AlInScN3 in P3m1, Zn on the In site (ZnIn), -1.5% biaxial strain in the (0001) plane, 1/4 doping by PBEsol => unit cell dimension a 3.075 Å, lattice constant c 7.603 Å, average of the 6 shortest interatomic distances from the doping site 2.260 Å, relative change in mean atomic volume -0.793 %
SnGe in R3m by PBEsol => unit cell dimension a 4.312 Å, lattice constant c 53.68 Å, crystal density 5.514 g/cm3, average nearest-neighbor distance ⟨dNN⟩ 2.604 Å, mean separation ⟨d⟩ between germanium and its 4 closest neighbors 2.593 Å
Ti4TaHf3Si8 in Pm, Al on the Si site (AlSi) (site 8 of 8), 6.25% Al-doped by PBEsol => unit cell dimension a 5.090 Å, unit-cell parameter b 3.668 Å, lattice constant c 13.50 Å, average of the 9 shortest interatomic distances from the doping site 2.641 Å, relative change in mean atomic volume 0.756 %
Al6NbTa in P4/mmm, Zn on the Al site (ZnAl) (next to 8 Al and 4 Ta), 4.17% Zn-doped by PBE => unit cell dimension a 3.854 Å, lattice constant c 8.615 Å, average of the 12 shortest interatomic distances from the doping site 2.827 Å, relative change in mean atomic volume -0.019 %
Al4PAs3 in Amm2, Ge on the P site (GeP), substitution level 1/8 by PBEsol => unit cell dimension a 3.983 Å, unit-cell parameter b 7.952 Å, lattice constant c 11.28 Å, average of the 4 shortest interatomic distances from the doping site 2.442 Å, relative change in mean atomic volume 0.496 %
Zn2CdMg2O5 in Cm by r2SCAN => unit cell dimension a 10.92 Å, unit-cell parameter b 3.288 Å, lattice constant c 8.108 Å
TaTiC2 in R-3m by PBEsol => unit cell dimension a 3.099 Å, lattice constant c 15.12 Å
GeSi2N4 in P21/m by PBEsol => unit cell dimension a 7.742 Å, unit-cell parameter b 2.965 Å, lattice constant c 7.772 Å
stannous fluoride in P4_12_12, Ga on the Sn site (GaSn), substitution level 1/8 by PBE => unit cell dimension a 5.220 Å, lattice constant c 8.402 Å, average of the 4 shortest interatomic distances from the doping site 2.013 Å, relative change in mean atomic volume -1.727 %
Ti2SiGe in P-6m2 by PBEsol => unit cell dimension a 3.477 Å, lattice constant c 6.465 Å
SnGe7 in Pmm2 by PBE => unit cell dimension a 4.153 Å, unit-cell parameter b 8.322 Å, lattice constant c 5.876 Å
TaBaO3 in Pm-3m, Sr on the Ba site (SrBa), substitution level 1/8 by PBE => unit cell dimension a 4.121 Å, average of the 12 shortest interatomic distances from the doping site 2.884 Å, relative change in mean atomic volume -0.580 %
AlGaAsSb in Pmm2, Fe on the Ga site (FeGa), 25% Fe-doped by PBE => unit cell dimension a 4.167 Å, unit-cell parameter b 4.230 Å, lattice constant c 5.986 Å, average of the 4 shortest interatomic distances from the doping site 2.511 Å, relative change in mean atomic volume -1.563 %
Pb5SeTe4 in R-3m, Al on the Pb site (AlPb) (site 1 of 3), 6.67% Al-doped by PBEsol => unit cell dimension a 4.477 Å, lattice constant c 54.65 Å, average of the 6 shortest interatomic distances from the doping site 2.918 Å, relative change in mean atomic volume -1.948 %
Ga4Al3Sb7 in Cm by r2SCAN => unit cell dimension a 18.95 Å, unit-cell parameter b 4.355 Å, lattice constant c 10.64 Å
ilmenite-type lithium metaarsenate by LDA => unit cell dimension a 4.822 Å, lattice constant c 13.90 Å, crystal density 4.622 g/cm3, average nearest-neighbor distance ⟨dNN⟩ 1.860 Å, closest atom–atom distance 1.833 Å [observed: a = 4.808, c = 14.21 Å (trigonal); LiAsO3 (C2/c): density 3.66 g/cm³ (single crystal, pycnometry)]